bare amorphous InGaZnO4 substrate, B atom (in a molecule with no bond to the surface; bonded to 4 H and B; one of 2 alike) of intact adsorbed B2H6, 0.86 nm⁻² coverage by r2SCAN+rVV10 (remark: one small patch, and a learned potential made the glass; at best metastable, as a reacted form is lower) → distance from B to its nearest bonded H neighbour 1.18 Å, length of the longest boron–hydrogen bond 1.37 Å, bond length d(B-B) 1.73 Å, height z (z = 0 at the top heavy atom of the adsorbate-free surface) 1.4 Å
clean RuAl(110), B atom (in B2H4; bonded to 2 H and B, and to 2 Ru of the surface) of reacted B2H6 (split into B2H4 (on Ru) and 2 × H (on Ru)), 1.00 nm⁻² coverage by r2SCAN+rVV10 (remark: other products may be lower) → distance from B to its nearest bonded H neighbour 1.32 Å, length of the longest boron–hydrogen bond 1.43 Å, bond length d(B-B) 1.72 Å, length of the shortest bond from boron to surface ruthenium 2.02 Å, maximum bond length r_max(B–Ru_surf) 2.05 Å, height z (z = 0 at the top heavy atom of the adsorbate-free surface) 1.6 Å
amorphous Al2O3 with 7.2 OH groups/nm², B atom (in B2H6; bonded to 3 H, and to O of the surface) of reacted B2H6 (rearranged), 0.90 nm⁻² coverage by r2SCAN+rVV10 (remark: one small patch, and a learned potential made the glass; the surface is metastable, as it has a lower form; other products may be lower) → distance from B to its nearest bonded H neighbour 1.20 Å, length of the longest boron–hydrogen bond 1.33 Å, bond length between adsorbate B and surface O 1.48 Å, height z (z = 0 at the top heavy atom of the adsorbate-free surface) 0.5 Å
bare NiSi(010), in the setting Pnma, whose b is the shortest axis, B atom (bonded to 4 H and B) of intact adsorbed B2H6, coverage 0.89 per nm² by r2SCAN+rVV10 (remark: the thin slab distorts; the surface is metastable, as it has a lower form; at best metastable, as a reacted form is lower; a bond of the surface opens) → distance from B to its nearest bonded H neighbour 1.19 Å, length of the longest boron–hydrogen bond 1.31 Å, bond length d(B-B) 1.78 Å, height z (z = 0 at the top heavy atom of the adsorbate-free surface) 3.5 Å
(101)-oriented α-cristobalite SiO2 with a single-silanol surface concentration of 4.9 × 10¹⁴ cm⁻², B atom (in B2H5; bonded to 3 H and B, and to O of the surface) of the adsorbed product of the step O-H* + B2H6 → O-B2H5* + H2, 0.61 nm⁻² coverage by r2SCAN+rVV10 (remark: the product may have lower forms) → distance from B to its nearest bonded H neighbour 1.19 Å, length of the longest boron–hydrogen bond 1.38 Å, bond length d(B-B) 1.77 Å, bond length between adsorbate B and surface O 1.37 Å, height z (z = 0 at the top heavy atom of the adsorbate-free surface) 0.9 Å